When a surface N atom (bonded to H and Al, and to W of the adsorbate; 0.2 Å above the adsorbate-free surface's top heavy atom) beside intact adsorbed WF6 on AlN(10-10) with coadsorbed NH2 and H, one on each first-layer Al and N atom, respectively (coverage 1.08 per nm²) is calculated with PBEsol ΔSCF on r2SCAN+rVV10 geometries (remark: its lab check passed, but had no case like this; at best metastable, as a reacted form is lower; a bond of the surface opens), the N 1s binding energy (referenced to the vacuum level of the adsorbate-free surface, calibrated to one measured line) is 401.39 eV and the N 1s binding energy shift relative to the substrate peak is 0.45 eV.

We ran PBEsol ΔSCF on r2SCAN+rVV10 geometries on a surface N atom (bonded to 2 Si, and to Si of the adsorbate; level with the adsorbate-free surface's top heavy atom) beside reacted SiMe3Cl (split into C3H9Si (on N) and Cl (on Si)) on clean β-Si3N4(10-10) surface (coverage 0.76 per nm²) (remark: its lab check passed, but had no case like this; other products may be lower) and found that its N 1s binding energy (referenced to the vacuum level of the adsorbate-free surface, calibrated to one measured line) is 403.07 eV and its N 1s binding energy shift relative to the substrate peak is -0.59 eV.